DFT results

## SrPbSe2 (P4/mmm), (110)-oriented surface, 12.3 Å thick film
HISS+SOC results
remark: doubtful: it includes the strain energy of another functional's geometry
E_surf: 0.25 J/m2

## Pb4SnS3Se2 (Cm)
DFT-HSE06 results
enthalpy of formation: -0.54 eV atom⁻¹

## Y3Au7Ga4 (P-1), Hg substitutional on Ga (5-fold site), 1 in every 8 substituted
r2SCAN+D3(BJ) results
near-Fermi-level density of states (DOS, window half-width ≈ 0.4 eV): 0.453 states/eV per atom

## CaAgTeF (P4/nmm)
SOGGA results
electron band mass: 0.20 m0